Simulation summary

wurtzite-type ZnO(10-10), clean surface, reaction ZnCl2(CO)2* + 2 H* (on O) → Zn vacancy holding 2 H + ZnCl2(CO)2(g) at a top Zn atom (originally bonded to 3 O), surface unit cell of 1.34 nm² | HSE06-D3(BJ)//r²SCAN+rVV10 (remark: not checked against measurements; a state may be metastable) | E_des(etch product) 3.19 eV
a Si dangling bond (backed by two N and one O) near the interface of Si2N2O on Si(001), 3.5 Å into the amorphous Si2N2O from interface 1, total charge 0, reaction: Si• + H2 → Si-H + H | r2SCAN (remark: one path at one site in one model; not checked against measurements) | initial-state energy on the reaction path, measured from the bare neutral dangling bond and isolated H2 0.59 eV | apparent reaction barrier measured from the isolated neutral dangling bond and gaseous H2 0.83 eV | FS energy referenced to the separated reactants, neutral dangling bond and gas-phase H2 0.75 eV | ΔE of reaction, isolated reactants to isolated products 0.58 eV
F on O's site in amorphous InGaZnO4 of low density (5.53 g/cm³), at an O site originally bonded to Zn at 2.07 Å, In at 2.09 Å, In at 2.15 Å, Zn at 2.17 Å, Fermi level at the conduction band minimum, against ½F2 and ½O2 | HSE06 (remark: a learned potential made the glass; not checked against measurements; one site in one model; includes a lasting rearrangement of the glass) | formation energy in charge state -1 0.19 eV
Si-F hydrolysis (aq., NH3-assisted, Si(SiH3)3-F cluster for post-halogen-etch Si), 3 additional explicit water molecules, 1 M etchant, associative mechanism | r²SCAN-D4/SMD//B3LYP-D4 (remark: this method missed its lab check; the change with temperature is unreliable) | log10(k_Eyring/s⁻¹) per bond at 80 °C with 1 mol/L etchant 6.9
α-cristobalite SiO2(101) with single silanols (one OH per surface Si) at 4.9 per nm², reaction O-Hf(NEtMe)3* + O3 → O-Hf(NEtMe)2(NMeCHMe-OOOH)* (oxidant's insertion; following O-H* + Hf(NEtMe)4 → O-Hf(NEtMe)3* + HNEtMe; the grafted Hf is bonded to one O and one OH of the surface), surface cell area 1.63 nm² | RPBE//r²SCAN+rVV10 (remark: not checked against measurements) | ΔE_rxn from the separated reactants to the product -1.44 eV
breakdown of CH3CH(CH3)NCH(O)CHNCH(CH3)CH3 already adsorbed on nickel (111) into CH3CH(CH3)NCHCHO* and CH3CH(CH3)N* | RPBE//rev-vdW-DF2 (remark: not checked against measurements) | ΔE_r (each adsorbed species calculated separately) -1.32 eV
volume diffusion of Fe in fcc Cu | PBEsol (remark: the same calculation in r2SCAN missed its lab check) | activation energy for migration of the Fe–vacancy pair on Cu sites 0.92 eV
bare Ru(0001), HfI4 adsorbed on a full inhibitor layer of butanal (bound by butanal → C4H7O* + ½ H2; 3.8 per nm²), 1.57 nm² cell | r²SCAN+rVV10 (remark: not checked against measurements; it binds more strongly between the inhibitors) | adsorption energy of the intact molecule, negative when bound -0.63 eV
O-deficient, Lu-doped monoclinic ZrO2 (P21/c), 6.25% of cation sites holding Lu and 1.56% of O sites empty for charge neutrality, in-plane lattice fixed to the polar phase's (111) plane at +2% biaxial strain, most stable orientation of this phase, one Zr30Lu2O63 special quasirandom structure | PBEsol (remark: not checked against measurements) | calculated energy band gap (counting any defect levels) 3.52 eV
4H-SiC (space group P63mc), interstitial Ti, net spin 2 μB at charge +2 and 3 μB at charge +1 | r2SCAN (remark: such values missed their lab check) | ΔE_rel at q = +2, initial geometry q = +1 0.35 eV | Huang–Rhys factor on the q = +2 potential energy surface, starting from the q = +1 structure 5.1 | effective mode energy in charge state +2, one-dimensional +2/+1 configuration coordinate 59 meV | ΔE_rel at q = +1, initial geometry q = +2 0.31 eV | Huang–Rhys factor on the q = +1 potential energy surface, starting from the q = +2 structure 4.6 | effective mode energy in charge state +1, one-dimensional +2/+1 configuration coordinate 58 meV
TiN (space group Fm-3m), under a constant hydrostatic pressure of 4 GPa, in tension along [100], other stresses relaxed, stress and strain counted from the hydrostatic state | r2SCAN | transverse strain ε_⊥ orthogonal to [010] and the load under an applied tensile strain of 1% -0.2 % | transverse strain ε_⊥ orthogonal to [010] and the load under an applied tensile strain of 2.5% -0.4 % | transverse strain ε_⊥ orthogonal to [010] and the load under an applied tensile strain of 5% -0.8 % | transverse strain ε_⊥ orthogonal to [010] and the load under an applied tensile strain of 7.5% -1.1 %
the aqueous oxidation of the Si-Si bond of Si(BH3⁻)(SiH3)(OH)-SiH3 (a cluster model of silicon with boron) by H2O2, 3 further explicit waters, etchant at 1 mol/L, one-step oxidation | ωB97M-V/SMD//B3LYP-D4 (remark: this method missed its lab check) | complexation free energy at 25 °C (reactant complex minus separated reactants) 16.6 kJ mol⁻¹ | Gibbs energy of the transition state relative to the separated reactants (2 Si-O bonds form, Si-Si breaks, O-O breaks and 5 H transfers, 25 °C) 129.9 kJ/mol | free energy of the product complex with respect to the isolated reactants at 25 °C -507.9 kJ mol⁻¹
SiO2 on Si(110), Si dangling bond (backed by three Si, a centre of the Pb family) near the interface, 0.7 Å into the Si from interface 2, total charge 0, reaction: Si• + HF → Si-F + H | r2SCAN (remark: one path at one site in one model; the released atom ends up bonded, not free; an end point may not be fully relaxed; more than one step, with one saddle converged; the path dips below its start; not checked against measurements) | E_a,fwd 0.68 eV
H adlayer on the Si-terminated TaSi2(10-12) surface, 1.53 nm² surface supercell | r²SCAN+rVV10//rev-vdW-DF2 (remark: not checked against measurements; the surface itself rearranges) | ΔE_f per adsorbate at 15.7 nm^-2 vs. H2(g), mean -0.23 eV | ΔE_f per adsorbate at 17.7 nm^-2 vs. H2(g), mean -0.19 eV | ΔE_f per adsorbate at 21.6 nm^-2 vs. H2(g), mean -0.12 eV
amorphous Ta2O5 with 4.7 OH/nm², HfCl4 adsorbed on a full inhibitor layer of acetylacetone (enol) (bound by Hacac + OH* → C5H7O2* + H2O; 3.1 per nm²), less one molecule per cell,, 1.27 nm² surface unit cell | transition-state theory on HSE06-D3(BJ)//r²SCAN+rVV10 (remark: not checked against measurements; one patch of a glass that a learned potential made; the slab has a lower form; with estimated vibrations) | Arrhenius activation energy for molecular desorption (250 °C) 2.73 eV | log10(k_des/s⁻¹) for molecular desorption at 150 °C -15.0 | log10(k_des/s⁻¹) for molecular desorption at 250 °C -8.8 | log10(k_des/s⁻¹) for molecular desorption at 350 °C -4.6
amorphous Ga2O3, Ga atom (neighbours O at 1.87, 1.88 and 1.90 Å; nearest metal Ga at 2.99 Å; 1.87 Å from the defect) with the most spin in its sphere at an O vacancy (charge +1; the missing O was bonded to 3 Ga; nearest metals Ga at 1.9 Å, Ga at 2.2 Å, Ga at 2.3 Å, Ga at 3.3 Å and Ga at 3.4 Å) | r2SCAN (remark: not checked against measurements; a learned potential made the glass; this method's Ga and In couplings were 30 to 70% too small in two measured radicals; the isotropic part lacks core polarization; this form is never the stable one in HSE06) | isotropic hyperfine parameter for ⁶⁹Ga 3100 MHz | ⁶⁹Ga hyperfine tensor eigenvalue closest to zero 3022 MHz | gallium-69 principal hyperfine parameter A of intermediate magnitude 3023 MHz | gallium-69 principal hyperfine parameter A of largest magnitude 3254 MHz
cubic yttrium(III) oxide (space group #206), potassium interstitial (K(i)) | DD-RSH-CAM | K–O nearest-neighbour bond length for charge +1 2.47 Å | K–O nearest-neighbour bond length for charge 0 2.43 Å
the gas-phase dissociative electron attachment e⁻ + HCOF → FCO + H⁻ | CCSD(T)//ωB97X-D3(BJ) (remark: not checked against measurements) | E_th (thermochemical, 0 K) 3.58 eV
Si (elemental silicon), nitrogen interstitial (N(i)), charge 0, spin 1/2, about Cs symmetry, nucleus: N with 3 Si at 1.73 to 1.78 Å, part of the defect, 1.73 Å from the atom with the most spin | PBEsol on HSE06 geometries | ¹⁴N NQCC -2.20 MHz | N↑ − N↓ in the atom's Voronoi cell 0.013 electrons
Re on Ru's site in amorphous Ru50Ta50, mean over sites | RPBE on r²SCAN geometries (remark: not checked against measurements; a learned potential made the glass; only 2 sites gave a value) | ΔE_sub, reference: bulk Re, bulk Ru 0.38 eV
Re at the Σ17 (530)[001] symmetric tilt grain boundary in bcc Mo, substituting for Mo 3.0 Å from the boundary plane, one solute atom per 0.87 nm² | r2SCAN (remark: this method missed its lab check) | impurity segregation energy with respect to the substitutional position in bulk Mo (negative = attractive) -0.06 eV
H_i point defect near the interface of a-SiO2 on a-InGaZnO4, 1.9 Å from interface 2 in a-InGaZnO4, bonded to 1 O for q = +1 and to 1 O for q = -1 | HSE06 (remark: one site in one model; one charge is only metastable; the glass itself may hold the carrier; the H stays a proton, with its electrons on the stack's own atoms; this method missed its lab check) | thermodynamic transition level ε(+1/-1) relative to the valence band maximum of amorphous InGaZnO4 3.25 eV | trap depth below the conduction band of amorphous InGaZnO4, +1/-1 transition -0.63 eV | thermodynamic transition level ε(+1/-1) relative to the valence band maximum of amorphous SiO2 4.42 eV | trap depth below the conduction band of amorphous SiO2, +1/-1 transition 3.06 eV
reaction Ta(HN(CH3)2)N* → TaN* + HN(CH3)2* on N-terminated ε-TaN(10-11) | rev-vdW-DF2 (remark: this method missed its lab check) | activation energy from the adsorbed reactant 0.79 eV
amorphous HfO2 with 6.7 OH/nm², reaction O-[C4H12NSi]* + Ru(EtCp)2 → O-Ru(EtCp)* + [C4H12NSi]EtCp (Ru(EtCp)2 = bis(ethylcyclopentadienyl)ruthenium) at a full inhibitor layer of bis(dimethylamino)dimethylsilane (bound by SiMe2(NMe2)2 + H* → SiC4H12N* + C2H7N; 1.7 per nm²), less one molecule per cell,, 1.19 nm² surface unit cell | r²SCAN+rVV10 (remark: not checked against measurements; a higher saddle may lie on the way; an unconfirmed saddle; one patch of a glass that a learned potential made; other bonds change too) | activation energy E_a referenced to the adsorbed state 3.86 eV